Computed values

Ga2O3 with an amorphous structure, O atom (neighbours Ga at 1.86 Å (which has 4 O), Ga at 1.87 Å (4 O), Ga at 1.90 Å (4 O)), defect-free, quenched sample 7 by r²SCAN (remark: not checked against measurements; a learned potential made the glass) → initial-state O 1s binding-energy shift (relative to its element's mean in the defect-free film) 0.88 eV